DFT results

compound; symmetry; functional; result
Ca2YMn3O9; Pnma; HSE06; largest unsigned sphere-projected magnetic moment among manganese sites 3.04 μ_B
SrCaIrO6; No. 163; HSE06; largest unsigned sphere-projected magnetic moment among iridium sites 0.44 μ_B